DFT results

We ran mBEEF on Re$_3$Cr$_2$ in P4/mmm and found that its DOS within ~0.2 eV of E$_F$ is 0.939 states/eV per atom.
When HfCrNb$_2$C$_4$ in C2/m (at the lattice parameters of TiCrNb$_2$C$_4$) is calculated with GGA-PBEsol, the average nearest-neighbor distance ⟨d$_{NN}$⟩ is 2.120 Å and the mean bond length between the Hf site and its 6 nearest neighbours is 2.194 Å.